Computed values

Calculations on the reaction [C2H3O2]* + HfCp2Cl2 → Cl* + [C2H3O2]Hf(C5H5)2Cl* (HfCp2Cl2 = dichlorobis(cyclopentadienyl)hafnium) at a full inhibitor layer of acetic acid (bound by AcOH → C2H3O2* + ½ H2; 6.7 per nm²) on Cu(111) (clean surface) (cell footprint 1.48 nm²) with r²SCAN+rVV10 (remark: a surface atom is drawn up, over an unknown barrier; an unconfirmed saddle) yield an atoms-in-molecules (AIM) charge of the reacting Cu atom at the transition state of 0.76 e, an atoms-in-molecules (AIM) charge of the reacting O atom at the transition state of -1.27 e, an atoms-in-molecules (AIM) charge of the reacting Hf atom at the transition state of 2.27 e and an atoms-in-molecules (AIM) charge of the reacting Cl atom at the transition state of -0.68 e.